When AlGaIn₂N₄ (space group No. 42) is calculated with vdW-DF, the calculated smallest direct gap is 0.737 eV.
We ran GGA-PBE on beta-tin nitride (-0.75% [0001] uniaxial strain) and found that its volume is 17.1 Å³/atom.
We ran GGA-PBEsol on CaO₆SrZr₂ (space group No. 225) and found that its formation energy is -3.26 eV/atom.
We ran PBE0 on Hf₂KO₆Sc (space group No. 121) and found that its calculated band gap is 5.67 eV.